| Compound | Symmetry | Case | Functional | Remark | Result |
|---|---|---|---|---|---|
| Pd2B | Pnnm | Au substituting for Pd, 1 in 16 | PBEsol | - | density of states within about 0.4 eV of the Fermi level 0.260 states/eV per atom |
| Hf2PtGe2 | C2/m | substitutional iron impurity at the platinum site, 25% Fe | rev-vdW-DF2 | - | density of states within about 0.4 eV of the Fermi level 0.479 states/eV per atom |
| Sn2HgSe3 | C2/c | - | r²SCAN | - | calculated widest gap near the Fermi level 0.438 eV; calculated gap between filled and empty levels 0.438 eV |
| W7Cr6 | R-3m | (10-11) surface, 8.2 Å film | HSE06 | doubtful: it includes the strain energy of another functional's geometry | surface energy 3.5 J/m2 |
| YCuS2 | P21/c | neutral H interstitial, 32-atom cell | LDA | - | net spin moment of the cell 0.976 μB; largest spin moment on one atom 0.162 μB |
| CaMg2Au2 | P4/mmm | - | OFR2 | - | density of states within about 0.4 eV of the Fermi level 0.454 states/eV per atom |
| Ba6ZrS8 | Fm-3m | - | r²SCAN | - | lattice constant a 12.58 Å |
| MnPt3Cu(001) surface | Cmcm | 3.9 Å film | r²SCAN+rVV10 | not the ground state | density of states within about 0.2 eV of the Fermi level 0.773 states/eV per atom; spin polarisation near the Fermi level 3.30 %; largest spin moment on one atom 4.388 μB |